A Si atom (in C2H6ClSi; bonded to 2 C and Cl, and to Ni of the surface) of reacted SiMe2Cl2 (split into C2H6ClSi (on Al and Ni) and Cl (on Al and Ni)) on bare, unpassivated (110) NiAl (1.08 nm⁻² coverage) was studied in r2SCAN ΔSCF on r2SCAN+rVV10 geometries (remark: its lab check passed, but had no case like this; other products may be lower), where its Si 2p3/2 core-level binding energy relative to EF (calibrated against one experimental peak) equals 100.29 eV.
Within LAK on r2SCAN geometries, an O atom (neighbours In at 2.07 Å (which has 4 O), Ga at 2.07 Å (5 O), Zn at 2.09 Å (4 O), Zn at 2.13 Å (3 O); 2.93 Å from the defect) at an O vacancy (charge +1; the missing O was bonded to 1 In and 2 Zn; nearest metals Zn at 1.7 Å, In at 2.2 Å, Zn at 2.3 Å, Zn at 3.7 Å and In at 4.0 Å) in amorphous InGaZnO4 of low density (5.24 g/cm³) (remark: a learned potential made the glass; this form is never the stable one in HSE06) is found to have a s contribution to the local spin moment in the PAW sphere of 0.004 electrons and a l = 1 projected spin population in the atom's PAW augmentation sphere of 0.046 electrons.
Within rev-vdW-DF2, the band of the bend of GeH bonded to three Si (2 modes per cell) at the reacting site after the step PH3(g) → PH2* + H* (at the two atoms of one dimer (bare Si and bare Ge)) on clean Si(001)-(2×1) surface (lateral cell size 2.4 nm²) (remark: not checked against measurements; the product may have lower forms) is found to have an infrared intensity per cell for polarization perpendicular to the surface of 0.2 km/mol.
Li on Al's site next to Ti on Al's site in wurtzite AlN (space group P63mc) (in its lowest form at each charge) was studied in HSE (remark: its two charges lie on unlike sites or axes; not checked against measurements), where its (0/-1) charge transition level above the VBM at -1.5% hydrostatic volume change equals 1.305 eV, its (0/-1) charge transition level above the VBM at +1.5% hydrostatic volume change equals 1.336 eV, its (0/-1) charge transition level above the VBM at -2% biaxial strain in the (001) plane equals 1.433 eV, its (0/-1) charge transition level above the VBM at +2% biaxial strain in the (001) plane equals 1.174 eV, its Fermi level above EV at which the stable charge state changes between 0 and -1, for the lowest-energy defect orientation at -1% strain under uniaxial stress along [100] equals 1.342 eV and its Fermi level above EV at which the stable charge state changes between 0 and -1, for the lowest-energy defect orientation at +1% strain under uniaxial stress along [100] equals 1.283 eV.
the reaction SiF3N(CH3)2* → N(CH3)2* + SiF3* on Ni/Si-terminated NiSi(111) was studied in optB88-vdW//rev-vdW-DF2 (remark: the same calculation in rev-vdW-DF2 missed its lab check), where its activation energy from the adsorbed reactant equals 0.19 eV and its ETS − E(gas-phase reactant) equals -0.53 eV.
Within ωB97M-V//ωB97X-D3(BJ), ZrO(OH)2⁻(g) → ZrO(OH)(g) + OH⁻(g) (remark: not checked against measurements) is found to have a reaction energy for dissociation at 0 K of 4.61 eV.
the gas-phase dissociative ionization e⁻ + SiPh(OMe)3 → Si(OMe)3 + Ph⁺ + 2 e⁻ was studied in PBE0-D3(BJ)//ωB97X-D3(BJ) (remark: not checked against measurements), where its thermochemical threshold Eth(0 K) equals 12.66 eV.
the transition state of the gas-phase oxidative addition Rh(acac) + HCl → RhH(acac)Cl (triplet path; acac: acetylacetonate) was studied in ωB97X-D3(BJ), where its imaginary frequency ν‡ (absolute value) equals 491 cm-1, its sum of Hirshfeld charges on the atoms of the first reactant equals 0.11 e and its sum of atomic spin populations over the first reactant equals 1.97.
Within r2SCAN+rVV10, H2 adsorbed on a full inhibitor layer of 3-hexyne (bound by hexyne + H* → C6H11*; 2.5 per nm²) on OH-terminated amorphous HfO2 (6.7 OH nm⁻²) (lateral cell area: 1.19 nm²) (remark: one patch of a glass that a learned potential made) is found to have a change in the surface-normal dipole moment per cell on adsorption, positive if its positive end is on the vacuum side of -0.01 e Å, a ZPE correction to the adsorption energy of 0.08 eV and a harmonic adsorption entropy at 250 °C and 1 bar of -91 J/(mol K).
Within PBEsol + Boltzmann transport with a constant mean free path, TaIrSi (space group Pnma) (r²SCAN geometry, b < a < c setting) (remark: the same calculation in r2SCAN missed its lab check) is found to have a 295 K Hall concentration (unsigned, from the mean Hall coefficient) of 3.09 ×10²² cm⁻³ and a ratio of Hall mobility to mean free path (in nm) at 295 K of 0.452 cm2/V·s.
an antiparallel bilayer of InSe in AbbA BaaB stacking (site letters run upward through the stack, cations lowercase and anions uppercase) was studied in optB86b-vdW (remark: not checked against measurements; sensitive to the choice of valence shells), where its vertical distance between the nearest atomic planes of adjacent layers equals 3.070 Å.
Within RPBE on r2SCAN geometries, nickel on a ruthenium site at a coherent twin boundary (CTB) on (10-11) in Ru (ruthenium) (space group P63/mmc) (remark: not checked against measurements) is found to have an E_seg at the tighter in-plane site of the fault, negative for binding of -0.364 eV.
V_O with 2 added H near the a-Al2O3/a-InGaZnO4 interface (distance from interface 2 into the amorphous InGaZnO4: 1.6 Å) was studied in HSE (remark: one site in one model; a metastable level; the glass itself may hold the carrier; the passivant doesn't stay bonded at the defect; this method missed its lab check), where its thermodynamic transition level ε(+1/0) relative to the valence band maximum of amorphous InGaZnO4 equals 2.09 eV.
Within transition-state theory on CCSD(T)//PBE0-D3(BJ), the gas-phase reaction GaH2Me → GaH + CH4 (remark: not checked against measurements) is found to have a log10 of the first-order rate coefficient at the high-pressure limit, in s⁻¹, at 200 °C of -15.1, a log10 of the first-order rate coefficient at the high-pressure limit, in s⁻¹, at 300 °C of -9.9 and a log10 of the first-order rate coefficient at the high-pressure limit, in s⁻¹, at 400 °C of -6.3.
Within RPBE//rev-vdW-DF2, the reaction Mo((CH3)3CN)2(CH3)Cl* + H* → Mo((CH3)3CN)2Cl* + CH4* on Mo(110) (remark: this method puts whole depositions too far uphill; a ligand is bound by another atom than usual) is found to have a reaction energy with each species adsorbed separately of -0.38 eV.
RP-phase Sr3Ti2O7 (I4/mmm film, (001) orientation, biaxial strain of -0.5%, a ≤ b along the ideal Ruddlesden-Popper axes) was studied in DFT-LDA (remark: not checked against measurements), where its lattice constant a equals 3.830 Å, its b-axis length equals 3.830 Å, its cell length c equals 20.096 Å, its volume per formula unit equals 147.43 Å^3 and its average cation–anion–cation bond angle between linked octahedra equals 178.5 °.
an isolated pair of neutral K and Mn atoms (lowest electronic state found, relative to the separate atoms) was studied in scalar-relativistic ωB97M-V (remark: not checked against measurements), where its potential energy of interaction with the atoms 0.5 Å apart equals 928.3 eV, its potential energy of interaction with the atoms 0.6 Å apart equals 533.5 eV, its potential energy of interaction with the atoms 0.7 Å apart equals 295.7 eV, its potential energy of interaction with the atoms 0.8 Å apart equals 172.3 eV, its potential energy of interaction with the atoms 0.9 Å apart equals 109.6 eV and its potential energy of interaction with the atoms 1 Å apart equals 72.86 eV.
Within rev-vdW-DF2, the reaction NC(O)O* → CO2* + N* on Cu(111) is found to have a N-C separation at the saddle point for the dissociating bond of 2.03 Å, an abs(ν_imag) at the TS, rigid slab of 280 cm-1, a net QTAIM charge on the adsorbate in the transition state of -1.12 e and a zero-point energy correction to the forward activation energy of -0.03 eV.
Within ωB97M-V//r2SCAN+rVV10, the etch step (*O)2SiF2 + HF(g) + H2O(g) → (*O)SiF3 + *OH + H2O(g) (HF breaking the Si-O back bond, with H2O as the proton's relay; once the site has reacted with 1 HF) on α-cristobalite SiO2(101) with 4.9 single silanols per nm² (1.63 nm² cell) (remark: not checked against measurements) is found to have a pre-reaction coadsorption energy of both molecules, negative when bound of -1.14 eV, an E_rxn, isolated reactants to isolated products of -0.33 eV, a minimum ΔE_rxn over the sites sampled (separated reactants → separated products) of -0.43 eV, an energy of the adsorbed products relative to the separated reactants, before desorption of -0.93 eV and an energy to desorb the gaseous product of 0.60 eV.
a Si vacancy near the interface of SiO2 on Si0.75Ge0.25(001) strained to Si (4.8 Å into the Si0.75Ge0.25 from interface 2, at a site bonded to 1 Ge + 3 Si) was studied in HISS (remark: one site in one model; a nearby site is lower; a lower state of another sort isn't counted; the same calculation in HSE06 missed its lab check), where its effective Hubbard correlation energy U of the defect at charge 0 equals 0.58 eV.
Within ωB97M-V//ωB97X-D3(BJ), the gas-phase dissociative ionization e⁻ + InMe(acac) → InMe⁺ + acac + 2 e⁻ (acac: acetylacetonato) (remark: not checked against measurements) is found to have a thermochemical threshold Eth(0 K) of 9.78 eV.
Within LAK, LiRh2Si2 (space group P4/mbm) (crystal structure from r2SCAN) is found to have an average Fermi velocity of 7.13 ×10⁵ m/s.
Within HSE06 (partly with r2SCAN force constants) + T-matrix and Boltzmann transport, antimony replacing carbon (Sb_{C}) in 4H-silicon carbide (4H phase, C h-site, charge q = 0, 1 unpaired spin, isotropic average) (remark: the same calculation in r2SCAN missed its lab check; leaves out scattering by the defect's spin or reorientation; from a small supercell, whose images affect the defect strongly) is found to have a defect density required to reduce the lattice thermal conductivity by 10% at 300 K of 9.5e+17 per cm³ and a defect density required to reduce the lattice thermal conductivity by 50% at 300 K of 3.1e+19 per cm³.
Within scalar-relativistic MP2, the Cl–Ru pair (neutral atoms, isolated) (collision: head-on, energy: CM frame, electronic state: lowest found) (remark: not checked against measurements) is found to have an internuclear separation at closest approach for E = 1 eV of 1.663 Å, an internuclear separation at closest approach for E = 3 eV of 1.598 Å, an internuclear separation at closest approach for E = 10 eV of 1.452 Å, an internuclear separation at closest approach for E = 30 eV of 1.253 Å, an internuclear separation at closest approach for E = 100 eV of 1.010 Å and an internuclear separation at closest approach for E = 300 eV of 0.793 Å.
Within rev-vdW-DF2//r2SCAN+rVV10, ZnEt2 adsorbed on bare β-Ga2O3(010) (coverage 0.73 per nm², reacted: split into ZnC2H5 (on Ga and O) and C2H5 (on Ga), 1 Zn-C bond opened) (remark: not checked against measurements; the surface is metastable, as it has a lower form; other products may be lower) is found to have a reactive adsorption energy E_ads vs. gas-phase adsorbate (more negative = stronger binding) of -2.74 eV.
Within TASK, V_O defect in the interface region of a-HfO2 on a-Al2O3 (0.5 Å from interface 2 in a-Al2O3, coordinated by 2 Al and 1 Hf) (remark: one site in one model; a metastable level in HSE06; a nearby site is lower; a lower state of another sort isn't counted; not converged with the cell's size; a lower structure may be missing; the same calculation in HSE06 missed its lab check) is found to have a thermodynamic transition level ε(+2/+1) relative to the valence band maximum of amorphous HfO2 of 2.66 eV.
Within transition-state theory on r2SCAN+rVV10, the reaction O-H* + Si(nPr)Cl3 → O-Si(nPr)Cl2* + HCl (Si(nPr)Cl3 = trichloro(propyl)silane) on OH-terminated amorphous Al2O3 (7.2 OH nm⁻²) (1.11 nm² surface unit cell, gas-phase pressure of 10 Pa) (remark: this method missed its lab check on sticking probabilities; includes a surface proton's move; one patch of a glass that a learned potential made; other bonds change too; the slab has a lower form) is found to have an Arrhenius activation energy of the surface reaction starting from the adsorbed state at 250 °C of 0.11 eV, a log10 of the first-order pre-exponential factor for reaction of the adsorbed species in s⁻¹ at 250 °C of 12.5 and a log10[k(250 °C)/s⁻¹] for the adsorbed precursor state reacting of 11.4.
Within ωB97M-V/SMD//B3LYP-D4 with 12 explicit outer waters and a learned potential's vibrations, the aqueous conversion of [Mn(OH)3(H2O)3] (octahedral, quintet) to [Mn(OH)3(H2O)2] (square pyramidal, quintet) (water in the balanced reaction taken as liquid) (remark: not checked against measurements; unsure by about 10 kJ/mol) is found to have a change in standard Gibbs free energy at 25 °C of 1.0 kJ mol⁻¹.
anatase TiO2 with 1 Mg_Ti + 1 Mg_i per 16 f.u. (most favorable arrangement found, no external stress) was studied in r2SCAN+rVV10 (remark: this method missed its lab check; the rutile cell can't hold a distortion that may lower it; these methods wrongly put other TiO2 phases below rutile), where its ΔE_tot w.r.t. the rutile-type phase equals 6.9 meV per formula unit.
the gas-phase reaction [Y(NMe2)3]2 → 2 Y(NMe2)3 was studied in ωB97M-V//PBE0-D3(BJ) (remark: not checked against measurements), where its enthalpy change of dissociation at 298 K equals 249.5 kJ mol⁻¹, its reaction free energy at 298 K and 1 bar equals 192 kJ mol⁻¹, its reaction free energy at 500 K and 1 bar equals 151 kJ mol⁻¹ and its reaction free energy at 700 K and 1 bar equals 111 kJ mol⁻¹.
Zr5Ir3 (space group P63/mcm) (crystal structure from r2SCAN) was studied in r2SCAN+SOC + Boltzmann transport with a constant mean free path (remark: not checked against measurements), where its transverse Lorentz-force magnetoresistance Δρ/ρ (mean over three axes, B × MFP = 100 T nm) equals 3.9 %, its transverse Lorentz-force magnetoresistance Δρ/ρ (mean over three axes, B × MFP = 1000 T nm) equals 85 %, its orbital Δρ/ρ (B ∥ I, three-axis average, Bℓ = 100 T nm) equals 1.7 % and its orbital Δρ/ρ (B ∥ I, three-axis average, Bℓ = 1000 T nm) equals 26 %.
a free-standing Hf0.5Zr0.5O2 slab (parent phase: polar orthorhombic Pca21, orientation: (001), cation layers: 6) (alternating hafnium and zirconium planes, polar direction c, 1 by 2 cell of area 53 Å² in which the positive face gains 3 F⁻ and the negative face has 3 O replaced by F) was studied in r2SCAN+rVV10 (remark: not checked against measurements; it may have no barrier to the lower form; only metastable), where its cation-plane spacing d(1–2), numbered inwards from the face at the positive end of the polarisation equals 2.525 Å, its cation-plane spacing d(2–3), numbered inwards from the face at the positive end of the polarisation equals 2.532 Å, its cation-plane spacing d(3–4), numbered inwards from the face at the positive end of the polarisation equals 2.538 Å, its cation-plane spacing d(4–5), numbered inwards from the face at the positive end of the polarisation equals 2.542 Å and its cation-plane spacing d(5–6), numbered inwards from the face at the positive end of the polarisation equals 2.542 Å.